We ran r2SCAN+rVV10 on tetragonal PtCuS2 [P-4m2] and found that its density is 7.56 g/cm³, its energy above competing phases is 13 meV/atom, its cohesive energy is 4.49 eV/atom and its states at Fermi level is 0.37 per eV per atom. We ran r2SCAN+rVV10 on monoclinic Sc2SiTe5 [C2/m] and found that its density is 5.20 g/cm³, its energy above competing phases is 58 meV/atom, its cohesive energy is 4.12 eV/atom and its states at Fermi level is 0.31 per eV per atom. We ran r2SCAN+rVV10 on orthorhombic TaCO4 [Cmmm] and found that its density is 4.70 g/cm³, its energy above competing phases is 84 meV/atom and its cohesive energy is 6.84 eV/atom. We ran r²SCAN on trigonal CdHoLiP2 [P3m1] and found that its density is 5.73 g/cm³ and its energy above competing phases is 42 meV/atom. We ran r2SCAN+D4 on monoclinic Bi2Se3 [C2/m] and found that its density is 7.44 g/cm³ and its energy above competing phases is 63 meV/atom. In the lab, Bi2Se3 (R-3m) shows a density of 7.66 g/cm³. When rhombohedral Sb4As2Te3 [R-3m] is calculated with r2SCAN+D4, the density is 6.15 g/cm³, the energy above competing phases is 54 meV/atom and the states at Fermi level is 0.09 per eV per atom. We ran r2SCAN+rVV10 on trigonal PdC [P-3] and found that its density is 8.20 g/cm³, its energy above competing phases is 89 meV/atom, its cohesive energy is 5.99 eV/atom and its states at Fermi level is 0.66 per eV per atom. We ran r²SCAN on Lu4O5 [P1] and found that its density is 9.92 g/cm³, its energy above competing phases is 86 meV/atom and its cohesive energy is 6.99 eV/atom. When trigonal Zn3La2P4 [P-3m1] is calculated with r2SCAN+rVV10, the density is 5.05 g/cm³, the energy above competing phases is 51 meV/atom and the cohesive energy is 4.02 eV/atom. We ran r²SCAN on tetragonal MnKAs [P4/nmm] and found that its density is 3.78 g/cm³ and its cohesive energy is 3.01 eV/atom. When rhombohedral Ga2Ge3Bi5 [R-3m] is calculated with r2SCAN+rVV10, the density is 7.51 g/cm³, the energy above competing phases is 138 meV/atom, the cohesive energy is 2.96 eV/atom and the states at Fermi level is 0.14 per eV per atom. We ran r²SCAN on orthorhombic Li2BiO5I [Pnnm] and found that its density is 5.67 g/cm³, its energy above competing phases is 91 meV/atom and its cohesive energy is 3.57 eV/atom.